Calculated properties

Q: What does HSE06//r2SCAN+rVV10 give for the removal of one surface atom as SiBr2(g) on initially bare Si(100), with buckled dimers (p(2×2)), after adsorbing 10.2 Br per nm² (1.18 nm² cell) (remark: not checked against measurements; a rebuilt layer, which a real surface needn't reach; an upper bound)?
A: The removal energy at the easiest site found, with any ligands taken from the surface is 1.06 eV.

Q: What does PBEsol ΔSCF on r2SCAN+rVV10 geometries give for a Cl atom (in CH3AlCl; bonded to Al, and to Ru of the surface) of reacted AlMeCl2 (split into CH3AlCl (on Ru) and Cl (on Al and Ru)) on bare RuAl(110) (coverage 1.00 per nm²) (remark: not checked against measurements; other products may be lower)?
A: The core-level Cl 2p3/2 binding-energy shift (relative to Cl bonded to Al in gaseous AlMeCl2, after adding the adsorbate-free surface's work function) is -2.37 eV.

Task: estimate the rev-vdW-DF2 result for Al(C2H5)Cl adsorbed on Al3Sc(111) exposing both Al and Sc atoms.
Answer: net charge of the adsorbed species by Bader analysis -0.35 e, work-function difference between the surface with and without the adsorbate, one adsorbate per 1.16 nm² -0.02 eV and highest unscaled harmonic adsorbate frequency ω_max 2977 1/cm

Q: What does hybrid DFT (HSE06) give for Bi at the Si position in alpha-quartz silica (net magnetization 0 μB (q = +1), 1 μB (q = 0)) (remark: such values missed their lab check)?
A: The spectral width of the emission at T = 0 K (e⁻ capture, initial q = +1) is 0.53 eV and the emission linewidth at 0 K for hole capture by the 0 charge state is 0.57 eV.